DFT results

Within PBEsol on r2SCAN geometries, an extra Sb atom in phosphosilicate glass with one P to eight Si (charge +3, Fermi level at mid-gap, mean over cells' lowest sites) (remark: not checked against measurements; the glass is a bond-switching model) is found to have a dissolution energy relative to bulk Sb of 5.85 eV and a dissolution energy with respect to a free Sb atom of 2.75 eV.
Within rev-vdW-DF2, Ir(CH2CHCH2)(CH2CHCH)(ads) on Ir(100) (remark: this method missed its lab check) is found to have a formation energy with Ir(s), CH4(g) and H2(g) as reference states of 3.80 eV.
Within harmonic transition-state theory on RPBE//rev-vdW-DF2, the reaction Si3H8* → SiH3SiH2* + SiH3* on Si-terminated IrSi(011) (axes b < a < c) precovered with 4.4 PF3 per nm² (1.57 nm² cell) (remark: further bonds break past the saddle) is found to have a log10 of the probability of reaction per impinging gas molecule at 300 °C, provided the layer does not block it of -35.8.
Within LAK ΔSCF on r2SCAN geometries, an O atom (of a hydroxyl; neighbours In at 2.16 Å (which has 6 O), In at 2.27 Å (6 O), In at 2.32 Å (6 O); H at 0.991 Å; 0.99 Å from the defect) at interstitial H (charge -1; as a hydroxyl; nearest metals In at 2.5 Å, In at 2.7 Å, In at 2.7 Å, In at 2.7 Å and In at 2.8 Å) in amorphous indium gallium oxide with an atomic In:Ga ratio of 2:1 (remark: a learned potential made the glass; metals trap two of the electrons, and in HSE06 such forms are almost never as stable as charge +1; includes a lasting rearrangement of the glass; without the cell's charged background, about 0.2 eV higher per unit of positive charge) is found to have an O 1s core-level binding energy shift relative to the O average in the defect-free film of 1.37 eV.
Within rev-vdW-DF2, SiH3CH3 on silicon-terminated tetragonal WSi2(112) with a pre-existing CH3 coverage of 4.8 per nm² (A = 1.24 nm²) is found to have an adsorbate C–H bond length of 1.10 angstrom, an adsorbate C–Si bond length of 1.88 angstrom and a longest Si–H bond in the adsorbed species of 1.50 angstrom.
Within r2SCAN ΔSCF, a Ga atom (neighbours O at 1.84, 1.85 and 1.87 Å; H at 1.62 Å; nearest metal Zn at 2.95 Å; 1.62 Å from the defect) at an O vacancy holding two H (charge 0; as two H on metals; the missing O was bonded to 2 Ga and 1 Zn; nearest metals Ga at 1.8 Å, Zn at 2.0 Å, Ga at 2.8 Å, Zn at 3.2 Å and Zn at 3.3 Å) in amorphous gallium zinc oxide with an atomic Ga:Zn ratio of 1:5 (remark: not checked against measurements; a learned potential made the glass; includes a lasting rearrangement of the glass) is found to have a Ga 2p core-level binding energy shift relative to the Ga average in the defect-free film of 0.44 eV.
Within rev-vdW-DF2//r2SCAN+rVV10, WCl5 precursor or reactant on a fluorinated hexagonal wurtzite ZnO(10-10) surface with 11.9 fluorine atoms per nm² (coverage 0.75 per nm², reacted: split into WOCl4 (with O from the surface, on Zn) and Cl (on Zn), 1 W-Cl bond opened) (remark: not checked against measurements; the surface is metastable, as it has a lower form; other products may be lower) is found to have an E_ads for reactive adsorption from the gas phase (negative if exothermic) of -1.69 eV.
Within DD-PBE0 on HSE06 geometries, an Ag_Ga center in α-GaN (charge +1, spin 3/2, about C3v symmetry, nucleus: Ga with 4 N at 1.94 to 1.95 Å, 5.52 Å from the atom with the most spin, mean of 3 alike) (remark: the isotropic part lacks core polarization) is found to have a Fermi contact term for ⁶⁹Ga of -3.14 MHz and a b(⁶⁹Ga) (axial hf term, A∥ = a + 2b) of 0.15 MHz.
The etch step *Ta + *OH + HF(g) + NH3(g) → *Ta-F + H2O(g) + NH3(g) (HF turning OH into H2O, with NH3 as the proton's relay) on a-Ta2O5 (4.7 OH/nm²) (at a site with one Ta that starts bonded to O at 1.88, O at 1.89, O at 1.90, O at 1.91 and O at 2.05 Å, 1.27 nm² cell) was studied in rev-vdW-DF2//r2SCAN+rVV10 (remark: not checked against measurements; a higher saddle may lie on the way; one patch of a glass that a learned potential made; the saddle covers only a later part of the step; the surface is metastable, as it has a lower form), where its activation barrier with respect to the path's initial configuration equals 0.02 eV and its transition state energy ETS referenced to the free reactants equals -1.84 eV.
Within HSE06 on r2SCAN+rVV10 geometries, non-polar orthorhombic (Pbcn) HfO2 with La on 6.25% of the cation sites and Nb on 6.25% of the cation sites (clamped to the polar phase's (001) plane at 0% biaxial strain, in its own lowest orientation, one quasi-random Hf28La2Nb2O64 cell) (remark: not checked against measurements) is found to have an offset of the highest occupied level from that of the polar Pca2_1 film, aligned at the anions of -0.30 eV and a CBM relative to the polar Pca21 film's CBM, anion-aligned of 0.13 eV.
Within DFT-LDA, monolayer ZrOI2 (NbOI2 type) (initialized with a polar distortion and relaxed) (remark: not checked against measurements; it has no polar well) is found to have a lattice parameter along the metal-oxygen chain axis of 3.951 angstrom, a lattice parameter along the halogen-bridged axis of 8.076 angstrom, a thickness between the outermost atomic planes of 4.15 angstrom and a M–M bond alternation across the halogen bridges, long minus short of 0.001 angstrom.
Within HSE06 hybrid DFT, a Mo_Zn center in cubic ordered Mg0.125Zn0.875Se [F-43m] (ordered alloy, 4b site with 4 Se nearest neighbors at an average distance of 2.47 Å, chemical potentials set to those of the pure elements) (remark: a hybrid suits this metal reservoir poorly; not checked against measurements) is found to have a preferred defect charge q with the electron chemical potential at mid-gap of 1 e, an E_form at the VBM (q = +2) of 0.89 eV, an E_form at the VBM (q = +1) of 1.75 eV and an E_form at the VBM (q = -1) of 5.72 eV.
Within optB88-vdW//rev-vdW-DF2, the dissociation of adsorbed CH3CH(CH3)OH into adsorbed CH3C(CH3)OH and H on Rh(111) with 1.9 preadsorbed Cp ligands per nm² (A = 1.57 nm²) (remark: the same calculation in rev-vdW-DF2 missed its lab check on clean surfaces' barriers; the clean surface's cell may differ in width) is found to have a transition-state destabilization relative to the clean surface, both energies referenced to the gas (positive = less stable) of 0.08 eV.
The S_O–Sr_Hf complex in m-HfO2 (charge 0, on the O site with 3 Hf at 2.04 to 2.14 Å, atom: S with 1 O at 1.68 Å, 5 Hf at 2.42 to 3.25 Å and 1 Sr at 2.72 Å, part of the defect) was studied in r2SCAN meta-GGA, where its net Bader charge on S in the ground state equals -0.11 e.
An O atom (neighbours Zn at 1.91 Å (which has 4 O), In at 2.12 Å (5 O), In at 2.13 Å (6 O), In at 2.52 Å (4 O); 3.52 Å from the defect) at an O vacancy holding one H (charge -1; as H on metal; the missing O was bonded to 3 In; nearest metals In at 2.1 Å, In at 2.2 Å, In at 2.3 Å, Zn at 3.1 Å and Zn at 3.2 Å) in amorphous indium zinc oxide with an atomic In:Zn ratio of 1:1 was studied in r2SCAN meta-GGA (remark: such values missed their lab check; a learned potential made the glass; it may ionize in a larger cell; metals trap two of the electrons, and in HSE06 such forms are almost never as stable as charge +1), where its ¹⁷O quadrupolar coupling constant C_Q equals -2.68 MHz and its EFG asymmetry parameter η equals 0.65.
Mg on Si's site at the C core of the basal 30° Shockley partial in hexagonal SiC [P63mc] (4H polytype, Burgers vector 1/3⟨1-100⟩, line along ⟨11-20⟩, glide plane (0001), core structure: glide set, with its core atoms paired along the line, one defect per 12.3 Å of line) was studied in dielectric-dependent r2SCAN hybrid on r2SCAN geometries (remark: the same calculation in r2SCAN missed its lab check in Si), where its binding energy to the dislocation (positive = attractive) for a mid-gap Fermi level, charge state -1 at the core and -2 in the bulk equals 1.01 eV.